Q: What does GGA-PBEsol give for zinc-blende Si₀.₅Ge₀.₅?
A: The computed smallest direct gap is 1.577 eV.

Q: What does HSE06 hybrid DFT give for SrCu₂SiS₄ (space group I-42m, No. 121)?
A: The computed band gap is 2.56 eV.
As measured, SrCu2SiS4 (trigonal) has a band gap of 3.04 eV.

Task: estimate the r2SCAN meta-GGA result for SrLaSi₄ (space group I-4m2, No. 119).
Answer: resistivity times mean free path, ρλ (along c) 35.81 10⁻¹⁶ Ω m²

Q: What does HSE06 hybrid DFT give for InAuZrCl₆ (space group P3m1, No. 156) (remark: doubtful: it includes the strain energy of another functional's geometry)?
A: The energy of mixing from In2ZrCl6 and Au2ZrCl6 in the P-3m1 structure is -3.131 meV/atom.